{"formula": "diamond cubic Si", "sg": "Fd-3m", "case": "Bi on Si's site next to interstitial Si, charge 0, spin 1/2, about Cs symmetry, nucleus: Si with 3 Si at 2.29 to 2.34 Å and 1 Bi at 2.53 Å, part of the defect, 2.53 Å from the atom with the most spin", "xc": "DD-PBE0 on HSE06 geometries", "remark": "the isotropic part lacks core polarization", "Si-29 contact hyperfine constant [MHz]": 5.59, "²⁹Si anisotropic hyperfine parameter b (with A∥ = a + 2b) [MHz]": -1.14}